Simulation summary

compound; symmetry; functional; E_hull [meV per atom]; cohesive energy E_c [eV per atom]; mass per unit volume [g/cm3]; ΔH_f (incl. SOC) [eV per atom]
monoclinic SnSi2S6; C2/c; DFT (r2SCAN); 71; 3.97; 2.82; -0.598